DFT results

reaction SiF$_{2}$(SiH$_{3}$)$_{2}$ + S(O)$_{2}$(OH)(OOH) → SiF$_{2}$(SiH$_{3}$)(OSiH$_{3}$) + H$_{2}$SO$_{4}$ in aqueous solution, 1 mol dm⁻³ in pure water, undissociated forms, no explicit solvent by DLPNO-CCSD(T)/CBS//B3LYP-D4 plus ωB97M-V/SMD solvation (remark: checked against only a few measurements) → Gibbs energy of reaction at 25 °C -580.6 kJ/mol
reaction H$_{2}$O + Ge(OH)(GeH$_{3}$)(SiH$_{3}$)$_{2}$ → GeH$_{4}$ + Ge(OH)$_{2}$(SiH$_{3}$)$_{2}$ in aqueous solution, 1 mol dm⁻³ in pure water, undissociated forms, no explicit solvent by ωB97M-V/SMD//B3LYP-D4 (remark: checked against only a few measurements) → Gibbs energy of reaction at 25 °C -8.3 kJ/mol, electronic energy of reaction 10.2 kJ/mol
aqueous reaction H9FN6Si4 (SMILES F[Si]12N[SiH]3N[SiH](N[SiH](N3)N1)N2) + H2O → H11FN6OSi4 (SMILES N[SiH]1N[SiH]2N[SiH](N1)N[Si](O)(F)N2), 1 mol dm⁻³ in pure water, undissociated forms, no explicit solvent by ωB97M-V/SMD//B3LYP-D4 (remark: checked against only a few measurements) → Gibbs energy of reaction at 25 °C -88.1 kJ/mol, electronic energy of reaction -118.8 kJ/mol
reaction HCl + Al(OH)₂(SbH₂)(H₂O) → AlCl(OH)₂(H₂O) + SbH₃ in aqueous solution, 1 M undissociated species in pure water, implicit solvent only by PBE0-D3(BJ)/SMD//B3LYP-D4 (remark: checked against only a few measurements) → Gibbs energy of reaction at 25 °C -113.9 kJ/mol
the aqueous reaction HF + Si(OH)(SiH3)2(SnH3) → SiF(OH)(SiH3)(SnH3) + SiH4, undissociated molecules at 1 mol/L in pure water, no explicit solvent by ωB97M-V/SMD//B3LYP-D4 (remark: checked against only a few measurements; the continuum hydrates HF too weakly) → Gibbs energy of reaction at 25 °C -132.0 kJ/mol, electronic energy of reaction -125.0 kJ/mol
reaction H$_{2}$O + Si(OH)$_{3}$(NHSiF$_{3}$) → SiF$_{3}$(NH$_{2}$) + Si(OH)$_{4}$ in aqueous solution, 1 mol dm⁻³ in pure water, undissociated forms, no explicit solvent by ωB97M-V/C-PCM//B3LYP-D4 (remark: checked against only a few measurements) → Gibbs energy of reaction at 25 °C -47.5 kJ/mol
reaction Cl$_{2}$ + SiH$_{2}$(SiH$_{3}$)$_{2}$ → SiH$_{3}$Cl + SiH$_{2}$Cl(SiH$_{3}$) in aqueous solution, 1 mol dm⁻³ in pure water, undissociated forms, no explicit solvent by LC-ωPBE-D3(BJ)/SMD//B3LYP-D4 (remark: checked against only a few measurements) → Gibbs energy of reaction at 25 °C -350.8 kJ/mol
aqueous reaction HF + H9N3O2Si3 (SMILES O[Si]1(O)N[SiH2]N[SiH2]N1) → SiF(OH)2(NHSiH2NHSiH2NH2), 1 mol dm⁻³ in pure water, undissociated forms, no explicit solvent by r2SCAN-D4/SMD//B3LYP-D4 (remark: checked against only a few measurements; the continuum hydrates HF too weakly) → Gibbs energy of reaction at 25 °C -80.2 kJ/mol
reaction H$_{2}$O$_{2}$ + Ge(OH)$_{3}$(SGeH$_{3}$) → Ge(OH)$_{3}$(OOH) + SH(GeH$_{3}$) in aqueous solution, 1 mol dm⁻³ in pure water, undissociated forms, no explicit solvent by ωB97M-V/SMD//B3LYP-D4 (remark: checked against only a few measurements) → Gibbs energy of reaction at 25 °C 23.3 kJ/mol, electronic energy of reaction 37.0 kJ/mol
solution-phase reaction H$_{3}$PO$_{4}$ + SiH(OSiH$_{3}$)$_{3}$ → P(O)(OH)$_{2}$(OSiH(OSiH$_{3}$)$_{2}$) + SiH$_{3}$(OH) (solvent: water), 1 mol dm⁻³ in pure water, undissociated forms, no explicit solvent by r2SCAN-D4/SMD//B3LYP-D4 (remark: checked against only a few measurements) → Gibbs energy of reaction at 25 °C 14.5 kJ/mol
reaction HF + SiH(SiH$_{3}$)$_{3}$ → SiHF(SiH$_{3}$)$_{2}$ + SiH$_{4}$ in aqueous solution, 1 mol dm⁻³ in pure water, undissociated forms, no explicit solvent by r2SCAN-D4/SMD//B3LYP-D4 (remark: checked against only a few measurements; the continuum hydrates HF too weakly) → Gibbs energy of reaction at 25 °C -85.0 kJ/mol
reaction HF + GeH(OH)(GeH$_{3}$)$_{2}$ → H$_{2}$ + GeF(OH)(GeH$_{3}$)$_{2}$ in aqueous solution, 1 mol dm⁻³ in pure water, undissociated forms, no explicit solvent by ωB97M-V/C-PCM//B3LYP-D4 (remark: checked against only a few measurements) → Gibbs energy of reaction at 25 °C -50.6 kJ/mol
the aqueous reaction H3PO4 + Ge(OH)3(OGeF3) → P(O)(OH)2(OGeF3) + Ge(OH)4, undissociated molecules at 1 mol/L in pure water, no explicit solvent by ωB97M-V/C-PCM//B3LYP-D4 (remark: checked against only a few measurements) → Gibbs energy of reaction at 25 °C 18.4 kJ/mol
aqueous reaction CH6O6Si4 (SMILES C[Si]12O[SiH]3O[SiH](O[SiH](O3)O1)O2) + H3PO4 → CH9O10PSi4 (SMILES C[Si]1(OP(=O)(O)O)O[SiH]2O[SiH](O)O[SiH](O2)O1), 1 mol dm⁻³ in pure water, undissociated forms, no explicit solvent by ωB97M-V/C-PCM//B3LYP-D4 (remark: checked against only a few measurements) → Gibbs energy of reaction at 25 °C -50.6 kJ/mol
reaction HBr + Zr(OH)$_{3}$(OZr(OH)$_{3}$) → ZrBr(OH)$_{3}$ + Zr(OH)$_{4}$ in aqueous solution, 1 mol dm⁻³ in pure water, undissociated forms, no explicit solvent by ωB97M-V/C-PCM//B3LYP-D4 (remark: checked against only a few measurements) → Gibbs energy of reaction at 25 °C -41.1 kJ/mol
reaction HF + GaCl$_{2}$(SbH$_{2}$)(H$_{2}$O) → GaFCl$_{2}$(H$_{2}$O) + SbH$_{3}$ in aqueous solution, 1 mol dm⁻³ in pure water, undissociated forms, no explicit solvent by DLPNO-CCSD(T)/CBS//B3LYP-D4 plus ωB97M-V/SMD solvation (remark: checked against only a few measurements; the continuum hydrates HF too weakly) → Gibbs energy of reaction at 25 °C -19.6 kJ/mol
reaction H$_{2}$O + SiH(GeH$_{3}$)(SiH$_{3}$)$_{2}$ → SiH(OH)(GeH$_{3}$)(SiH$_{3}$) + SiH$_{4}$ in aqueous solution, 1 mol dm⁻³ in pure water, undissociated forms, no explicit solvent by ωB97M-V/SMD//B3LYP-D4 (remark: checked against only a few measurements) → Gibbs energy of reaction at 25 °C -61.6 kJ/mol, electronic energy of reaction -44.7 kJ/mol
reaction H$_{2}$O$_{2}$ + Ge(OH)$_{3}$(OGe(OH)$_{3}$) → Ge(OH)$_{3}$(OOH) + Ge(OH)$_{4}$ in aqueous solution, 1 mol dm⁻³ in pure water, undissociated forms, no explicit solvent by LC-ωPBE-D3(BJ)/SMD//B3LYP-D4 (remark: checked against only a few measurements) → Gibbs energy of reaction at 25 °C 16.6 kJ/mol
reaction HCl + Ti(OH)$_{3}$(OTi(OH)$_{3}$) → TiCl(OH)$_{3}$ + Ti(OH)$_{4}$ in aqueous solution, 1 mol dm⁻³ in pure water, undissociated forms, no explicit solvent by LC-ωPBE-D3(BJ)/SMD//B3LYP-D4 (remark: checked against only a few measurements) → Gibbs energy of reaction at 25 °C -20.8 kJ/mol
reaction H$_{2}$O + [PH(O)$_{2}$F]⁻ → HF + [PH(O)$_{2}$(OH)]⁻ in aqueous solution, 1 mol dm⁻³ in pure water, undissociated forms, no explicit solvent by ωB97M-V/C-PCM//B3LYP-D4 (remark: checked against only a few measurements) → Gibbs energy of reaction at 25 °C 29.2 kJ/mol
reaction HCl + SiF$_{2}$(SiH$_{3}$)$_{2}$ → SiF$_{2}$Cl(SiH$_{3}$) + SiH$_{4}$ in aqueous solution, 1 mol dm⁻³ in pure water, undissociated forms, no explicit solvent by ωB97M-V/C-PCM//B3LYP-D4 (remark: checked against only a few measurements) → Gibbs energy of reaction at 25 °C -114.1 kJ/mol
the aqueous reaction H3PO4 + Si(OH)3(OHf(OH)3) → P(O)(OH)2(OHf(OH)3) + Si(OH)4, undissociated molecules at 1 mol/L in pure water, no explicit solvent by DLPNO-CCSD(T)/CBS//B3LYP-D4 plus ωB97M-V/SMD solvation (remark: checked against only a few measurements) → Gibbs energy of reaction at 25 °C -9.7 kJ/mol
the aqueous reaction H2O + Si2H6 → SiH2(OH)(SiH3) + H2, undissociated molecules at 1 mol/L in pure water, no explicit solvent by PBE0-D3(BJ)/SMD//B3LYP-D4 (remark: checked against only a few measurements) → Gibbs energy of reaction at 25 °C -41.0 kJ/mol
reaction Si(CH$_{3}$)$_{4}$ + HF → CH$_{4}$ + SiF(CH$_{3}$)$_{3}$ in aqueous solution, 1 mol dm⁻³ in pure water, undissociated forms, no explicit solvent by LC-ωPBE-D3(BJ)/SMD//B3LYP-D4 (remark: checked against only a few measurements; the continuum hydrates HF too weakly) → Gibbs energy of reaction at 25 °C -139.0 kJ/mol